Calculated properties

When interstitial C paired with Ir substituting for Cu in Cu (space group Fm-3m, #225) (separated by 1.89 Å, 4 host atoms adjacent to both, 5 Cu around C, 108-site supercell) is calculated with DFT-r2SCAN, the change in the relaxation volume on pairing is 0.6 Å³, the largest displacement of a host atom is 0.16 Å, the Bader charge of Ir is -0.38 e, the shortest Ir-Cu distance is 2.53 Å, the displacement of Ir off the lattice site is 0.10 Å and the Bader charge of C is -0.84 e.
We ran DFT-r2SCAN on the pair of an off-centre F in a vacant Ru site and a substitutional S on the Ru site in Ru (space group P63/mmc, #194) (96-site supercell, pair separation 2.58 Å, lattice-site separation 2.65 Å, no common host neighbors, F coordinated by 2 Ru) and found that its change in the relaxation volume on pairing is -0.1 Å³, its largest displacement of a host atom is 0.07 Å, its Bader charge of F is -0.68 e, its shortest F-Ru distance is 2.09 Å, its displacement of F off the lattice site is 0.83 Å and its Bader charge of S is -0.51 e.
We ran DFT-r2SCAN on the substitutional Cu-Cu pair on Mo sites in Mo (space group Im-3m, #229) (108-site supercell, pair separation 3.24 Å, lattice-site separation 3.15 Å, 4 common host neighbors) and found that its change in the relaxation volume on pairing is -0.1 Å³, its largest displacement of a host atom is 0.06 Å, its Bader charge of Cu is -0.42 e, its shortest Cu-Mo distance is 2.73 Å and its displacement of Cu off the lattice site is 0.04 Å.